According to r²SCAN, H4 Mn1 N2 O4 S1 [Pccn] has a mean Bader charge on manganese atoms of 1.57 e, a mean Bader charge on nitrogen atoms of -0.82 e, a mean Bader charge on hydrogen atoms of 0.44 e, a mean Bader charge on sulfur atoms of 4.07 e and a mean Bader charge on oxygen atoms of -1.44 e.

According to r²SCAN, Ca3 Ga2 Ni7 [R3̄m] has a mean Bader charge on calcium atoms of 1.30 e, a mean Bader charge on nickel atoms of -0.57 e and a mean Bader charge on gallium atoms of 0.05 e.

At the r²SCAN level, Ba2 Ga3 Ir1 [P6₃/mmc] shows a mean Bader charge on barium atoms of 1.12 e, a mean Bader charge on iridium atoms of -1.41 e and a mean Bader charge on gallium atoms of -0.28 e.

At the r²SCAN level, Pd1 Se8 V4 [F4̄3m] shows a mean Bader charge on palladium atoms of 0.18 e, a mean Bader charge on vanadium atoms of 1.38 e and a mean Bader charge on selenium atoms of -0.71 e.

According to r²SCAN, Nb6CP2 [P21/c] has a mean Bader charge on niobium atoms of 0.88 e, a mean Bader charge on carbon atoms of -1.80 e and a mean Bader charge on phosphorus atoms of -1.74 e.

According to r²SCAN+U, Ac2 K1 O6 U1 [Pnnm] has a mean Bader charge on potassium atoms of 0.85 e, a mean Bader charge on actinium atoms of 2.27 e, a mean Bader charge on uranium atoms of 2.78 e and a mean Bader charge on oxygen atoms of -1.36 e.

At the r²SCAN+U level, Br6 Ga2 U1 [P2₁/c] shows a mean Bader charge on gallium atoms of 0.70 e, a mean Bader charge on uranium atoms of 2.24 e and a mean Bader charge on bromine atoms of -0.61 e.

According to r²SCAN+rVV10, Fr1 Nb1 Se3 [P6₃mc] has a mean Bader charge on francium atoms of 0.83 e, a mean Bader charge on niobium atoms of 1.72 e and a mean Bader charge on selenium atoms of -0.85 e.

At the r²SCAN level, Sn4 Sr3 Zn4 [Immm] shows a mean Bader charge on strontium atoms of 1.40 e, a mean Bader charge on zinc atoms of -0.32 e and a mean Bader charge on tin atoms of -0.73 e.

According to r²SCAN, Au2 Nb5 [I4/mmm] has a mean Bader charge on niobium atoms of 0.31 e and a mean Bader charge on gold atoms of -0.79 e.

According to r²SCAN, SrZr(PO4)2 [P-3m1] has a mean Bader charge on strontium atoms of 1.72 e, a mean Bader charge on zirconium atoms of 2.81 e, a mean Bader charge on phosphorus atoms of 3.90 e and a mean Bader charge on oxygen atoms of -1.54 e.

At the r²SCAN level, RhPdCuSn [F-43m] shows a mean Bader charge on rhodium atoms of -0.55 e, a mean Bader charge on palladium atoms of -0.45 e, a mean Bader charge on copper atoms of 0.22 e and a mean Bader charge on tin atoms of 0.78 e.

According to r²SCAN, B6 Fe22 W1 [F4̄3m] has a mean Bader charge on tungsten atoms of 0.49 e, a mean Bader charge on iron atoms of 0.22 e and a mean Bader charge on boron atoms of -0.89 e.

At the r²SCAN level, Sc6 Ti1 Zr2 [P4₂/mnm] shows a mean Bader charge on scandium atoms of 0.86 e, a mean Bader charge on zirconium atoms of -2.21 e and a mean Bader charge on titanium atoms of -0.71 e.

At the r²SCAN level, Au8 Bi3 Ge3 [C2/m] shows a mean Bader charge on gold atoms of -0.45 e, a mean Bader charge on germanium atoms of 0.51 e and a mean Bader charge on bismuth atoms of 0.70 e.

According to r²SCAN, Ag2 Sn3 Y2 [Cmcm] has a mean Bader charge on yttrium atoms of 1.61 e, a mean Bader charge on silver atoms of -0.50 e and a mean Bader charge on tin atoms of -0.74 e.